Y3Si2I in P-3m1, point defect Sb_Si, 1 in 8 / SevenNet-0 (machine-learned potential) (remark: doubtful: it relaxed to a cell whose proportions differ from the given one's by over 8%) / substitution energy E_sub -1.06 eV
ordered Sn0.5Si0.5C in P-4m2, point defect N_C, 25% N / DFT-PBEsol / calculated largest spacing between adjacent energy levels near the Fermi level 0.682 eV / calculated energy separation between the highest filled and lowest empty states 0.000 eV
Pd2PtCo3O6 (palladium platinum cobalt oxide) in C2/m, (100) surface plane, 6.3 Å film / DFT (LDA) / mean nearest-neighbour (NN) spacing 1.805 Å / extent of the slab's atomic coordinates along the surface normal 5.831 Å / separation of the closest pair of atoms 1.672 Å
ZrTa7C8 (zirconium tantalum carbide) in P2/m / DFT-r2SCAN / density of states within about 0.4 eV of the Fermi energy 0.301 states/eV per atom
Si2N2O(010) surface in Cmc21, 11.1 Å film / DFT-PBE / surface energy σ 2.01 J/m²
CoNi2Si6 in Immm, Al substituting for Si (next to 2 Co and 2 Ni), 1 in 24 / DFT-r2SCAN / substitution energy E_sub -0.43 eV
Zn2NCl in R3m, isolated sheet, 3 layers / DFT (LDA) (remark: doubtful: the k-mesh, or the interpolation on it, may be too coarse) / electron work function 4.10 eV
AlOCl in Pmmn, sheet, 3 layers / DFT (LDA) / EA 2.50 eV
LiPdGa2 in Fm-3m, (110) surface, 8.8 Å film / DFT-PBE / mean nearest-neighbour (NN) spacing 2.644 Å / extent of the slab's atomic coordinates along the surface normal 8.261 Å / separation of the closest pair of atoms 2.518 Å
WSeTe in P63mc / rev-vdW-DF2 / atomic volume 22.9 A^3/atom
ZnPS3 in C2/m, isolated sheet, 2 layers / DFT-HSE06 / calculated energy band gap 3.25 eV [measured: bulk ZnPS3 (C2/m): optical gap = 3.4 eV]
BaAg2SnSe4 (barium silver tin selenide) in I222, (001) surface plane, 12.9 Å film / DFT-PBE / surface energy σ 0.20 J/m²